Simulation summary

When the Sc9Rh12Hg5(010) surface (Cmmm) is calculated with DFT (r2SCAN) (remark: on (010), O next to Hg, H to Rh), the r2SCAN dissociative adsorption energy of H2O (adjacent fragments) is 1.14 eV.